First-principles data

[rigid-ion Morse (force field)] ZnSnO₃ (#12): shear modulus (Hill average) = 55.36 GPa, Young's modulus (Hill average) = 147.8 GPa
[PBEsol] Ti2CoCuSb2 (R3m): shear modulus (Hill average) = 56.50 GPa, Young's modulus (Hill average) = 148.3 GPa, elastic constant C11 = 204.2 GPa, elastic constant C12 = 97.06 GPa, elastic constant C13 = 92.89 GPa, elastic constant C33 = 209.3 GPa